| compound | space group | functional | result |
|---|---|---|---|
| intermetallic UFeGa₅ (001) surface | P4/mmm, No. 123 | DFT (r2SCAN) | adsorption energy of intact NH₃ (r²SCAN) -0.86 eV |
| intermetallic ZrPd₂Cu | Pmmn, No. 59 | DFT (r2SCAN) | formation enthalpy -0.61 eV/atom |